With r2SCAN, we obtain for As3CSc8Se4 [R-3m] an average interband contribution to Im(ε) in the 800–2500 nm range of 3.7.
With r2SCAN, we obtain for SrIr3Si7 [R-3c] an average interband contribution to Im(ε) in the 800–2500 nm range of 15.
Calculations on AuEuIn2 [Cmcm] with r2SCAN yield an average interband contribution to Im(ε) in the 800–2500 nm range of 36.
With r2SCAN, we obtain for Ga2NbV2 [P4/mbm] an average interband contribution to Im(ε) in the 800–2500 nm range of 36.
Calculations on Ga2Hf3Zn4 [C2/m] with r2SCAN yield an average interband contribution to Im(ε) in the 800–2500 nm range of 21.
With r2SCAN, we obtain for CZnZr2 [R-3m] an average interband contribution to Im(ε) in the 800–2500 nm range of 26.
With r2SCAN, we obtain for C2SnTeTi4 [P-6m2] an average interband contribution to Im(ε) in the 800–2500 nm range of 35.
With r2SCAN, we obtain for NbCoGa5 [P4/mmm] an average interband contribution to Im(ε) in the 800–2500 nm range of 24.
Calculations on Ag8Au3Pd [P2/m] with r2SCAN yield an average interband contribution to Im(ε) in the 800–2500 nm range of 25.
Calculations on Ca7Mg6Si14 [P6/mmm] with r2SCAN yield an average interband contribution to Im(ε) in the 800–2500 nm range of 8.8.
Calculations on CaGa2Rh4Si [R-3m] with r2SCAN yield an average interband contribution to Im(ε) in the 800–2500 nm range of 29.
With r2SCAN, we obtain for SnTiZn [Amm2] an average interband contribution to Im(ε) in the 800–2500 nm range of 30.
Calculations on HfSbZr [P4/nmm] with r2SCAN yield an average interband contribution to Im(ε) in the 800–2500 nm range of 27.
Calculations on BaCo2P2 [I4/mmm] with r2SCAN yield an average interband contribution to Im(ε) in the 800–2500 nm range of 16.
With r2SCAN, we obtain for AsMo2P [Imm2] an average interband contribution to Im(ε) in the 800–2500 nm range of 22.
With r2SCAN, we obtain for As4Au3CuSr2 [P-4m2] an average interband contribution to Im(ε) in the 800–2500 nm range of 16.